gaseous CoCp(CO)(NCMe), name: (acetonitrile)(carbonyl)(cyclopentadienyl)cobalt / r2SCAN-D4//ωB97X-D3(BJ) (remark: a ground state's spin is unsure) / E(triplet) − E(singlet) 0.50 eV